r2SCAN+rVV10 gives HgBiAs (P3m1, trigonal) an arsenic electric field gradient (V_zz) of -0.12 ×10²¹ V/m², an absolute value of eQV_zz/h at the arsenic nucleus of 0.924 MHz and a frequency of the uppermost As NQR line of 0.462 MHz.

r2SCAN gives RhHg2 (P4/mmm, tetragonal) a mercury electric field gradient (V_zz) of 40.6 ×10²¹ V/m², an EFG asymmetry (Hg) of 0.83, an absolute value of eQV_zz/h at the mercury nucleus of 380 MHz and a frequency of the uppermost Hg NQR line of 211 MHz.

r2SCAN gives WFeNiIr (I-4m2, tetragonal) a tungsten electric field gradient (V_zz) of 0.73 ×10²¹ V/m².

r2SCAN predicts that Zr6AuTe2 (P-62m, hexagonal) has a gold electric field gradient (V_zz) of -7.59 ×10²¹ V/m², an EFG asymmetry (Au) of 0.00, an absolute value of eQV_zz/h at the gold nucleus of 100 MHz and a frequency of the uppermost Au NQR line of 50.2 MHz.

r2SCAN gives ZrRhIrCu (Pmmm, orthorhombic) an iridium electric field gradient (V_zz) of -14.2 ×10²¹ V/m², an EFG asymmetry (Ir) of 0.53, an absolute value of eQV_zz/h at the iridium nucleus of 281 MHz and a frequency of the uppermost Ir NQR line of 147 MHz.

r2SCAN predicts that LaPd4Au (Cmmm) has a gold electric field gradient (V_zz) of -27.3 ×10²¹ V/m² and an EFG asymmetry (Au) of 0.81.

r2SCAN gives Y4Ag2AuAl (R-3m, rhombohedral) a gold electric field gradient (V_zz) of 4.73 ×10²¹ V/m², an EFG asymmetry (Au) of 0.00, an absolute value of eQV_zz/h at the gold nucleus of 62.6 MHz and a frequency of the uppermost Au NQR line of 31.3 MHz.

r2SCAN gives Y5Cu2Au (I4/mcm, tetragonal) a gold electric field gradient (V_zz) of -4.67 ×10²¹ V/m² and an EFG asymmetry (Au) of 0.00.

r2SCAN predicts that Ni4Pt3 (R3) has a platinum electric field gradient (V_zz) of 3.90 ×10²¹ V/m² and an EFG asymmetry (Pt) of 0.47.

r2SCAN+rVV10 gives RbHg2InBr8 (P-1, triclinic) a mercury electric field gradient (V_zz) of -32.4 ×10²¹ V/m² and an EFG asymmetry (Hg) of 0.47.

r2SCAN+rVV10 gives Y4PtTe3 (Cmmm, orthorhombic) a platinum electric field gradient (V_zz) of -29.0 ×10²¹ V/m² and an EFG asymmetry (Pt) of 0.41.

r2SCAN predicts that Fe3Pt (I4/mmm, tetragonal) has a platinum electric field gradient (V_zz) of 2.42 ×10²¹ V/m² and an EFG asymmetry (Pt) of 0.00.

r2SCAN gives BaAu2Si (I-42d) a gold electric field gradient (V_zz) of -43.5 ×10²¹ V/m² and an EFG asymmetry (Au) of 0.61.

r2SCAN predicts that Ti5RhPt2 (P-4m2) has a platinum electric field gradient (V_zz) of 6.74 ×10²¹ V/m² and an EFG asymmetry (Pt) of 0.16.

r2SCAN+rVV10 predicts that HgHfS2 (P3m1, trigonal) has a mercury electric field gradient (V_zz) of 2.16 ×10²¹ V/m², an EFG asymmetry (Hg) of 0.00, an absolute value of eQV_zz/h at the mercury nucleus of 20.2 MHz, a frequency of the uppermost Hg NQR line of 10.1 MHz and a hafnium electric field gradient (V_zz) of -2.70 ×10²¹ V/m².

r2SCAN gives Ba3Au2Sn3 (Cmcm, orthorhombic) a gold electric field gradient (V_zz) of 39.2 ×10²¹ V/m², an EFG asymmetry (Au) of 0.34, an absolute value of eQV_zz/h at the gold nucleus of 518 MHz and a frequency of the uppermost Au NQR line of 264 MHz.